Simulation summary

tantalum disilicide (P6_222), F substituting for Si in an off-center position by PBEsol (remark: not checked against measurements) -> formation energy above that of the most favorable F site, at the Ta-rich extreme where the formation energy of a native defect falls to zero 0.00 eV, formation energy above that of the most favorable F site, at the Si-rich extreme where the formation energy of a native defect falls to zero 2.78 eV, formation energy above that of the most favorable F site, for chemical potentials at the middle of their allowed range 0.00 eV